DFT results

We ran r²SCAN on an O atom (bonded to 4 In; 2.61 Å from the defect) at interstitial H (charge +1; as a hydroxyl; nearest metals Zn at 2.4 Å, In at 2.6 Å, Zn at 2.7 Å, In at 2.7 Å and In at 2.8 Å) in a-InZnO (In:Zn = 5:1) (remark: such values missed their lab check; a learned potential made the glass) and found that its ¹⁷O quadrupole coupling constant (C_Q) is 3.62 MHz and its quadrupolar asymmetry parameter η$_{Q}$ is 0.30.